Simulation summary

PBE predicts that Na2TaNbO6 (P4/mmm) has a formation energy per atom of -2.59 eV per atom.